Compound, Symmetry, System, Functional, Remark, Result
Pt₆AuCu₅, Immm, -, MACE-MPA-0 (machine-learned potential), -, lowest optical phonon frequency at Γ (imaginary shown as negative) 56.05 1/cm
Zr₂Ru₁₂Si₇, P-6, -, r2SCAN meta-GGA, -, lattice parameter along the a axis 9.445 Å; unit cell dimension c 3.888 Å
Mn₆GaGe, P-6m2, -, DFT (PBEsol), -, average DOS within approximately ±0.4 eV of the Fermi level 1.304 states/eV per atom; spin polarization near the Fermi level 45.03 %; maximum site-projected spin moment 1.298 μ_B
ZnO2, Pa-3, "Cu substituting for Zn, 1 in 16", r2SCAN meta-GGA, -, substitution energy E_sub 2.11 eV
Ta₅Co, Cmmm, "(0 1 0) surface plane, film thickness 6.6 Å", DFT (PBEsol), -, calculated energy band gap 0.00 eV
TiV₂Ru, F-43m, "(1 1 0) surface plane, film thickness 4.2 Å", r2SCAN+SOC, -, surface formation energy 2.53 J/m²
Ir3Co4, R3m, -, MACE-MPA-0 (machine-learned potential), -, lowest optical phonon frequency at Γ (imaginary shown as negative) 49.53 1/cm
β-Al2TiO5, Cmcm, "Te substituting for Al, 1 in 12", DD-r2SCANH, doubtful, calculated largest E_g near the Fermi energy 2.760 eV
MnNi₄Ge, C2/m, -, r2SCAN meta-GGA, -, magnetic moment per atom 0.78 μ_B/atom
SnGeBi₂Se₅, Cm, "(0 1 0) surface plane, film thickness 11.6 Å", HISS+SOC, -, E_vac − E_CBM 4.07 eV
Mg₄Cd₄S₄TeSe₃, I4/mmm, -, HSE06 hybrid DFT, -, formation energy from the elements -0.95 eV/atom
LaYPS, R3m, -, DFT (PBEsol), -, C13 66.33 GPa; C33 134.5 GPa; C44 74.97 GPa; Poisson's ratio (Voigt–Reuss–Hill average) 0.252; longitudinal acoustic velocity (polycrystalline average) 5.556 km s⁻¹; polycrystalline transverse sound velocity 3.199 km s⁻¹
NiCu₂Sn₄, C2/m, "(0 1 0) surface plane, film thickness 8.2 Å", r2SCAN+rVV10, -, surface formation energy 1.06 J/m²
BaCaAu2As2, P-3m1, "neutral Ca-on-Ba antisite, 24-atom cell, from the pure elements", r2SCAN meta-GGA, -, formation energy E_f 0.63 eV
TiNbNi, Ima2, "V_Nb⁰ center, supercell size: 24 atoms", r2SCAN meta-GGA, -, mean outward relaxation of the nearest neighbours around the defect -0.089 Å; largest displacement of a host atom 1.243 Å
tungsten digermanide, I4/mmm, "Ta_W center, 1/9 substitution", WC, -, average DOS within approximately ±0.4 eV of the Fermi level 0.291 states/eV per atom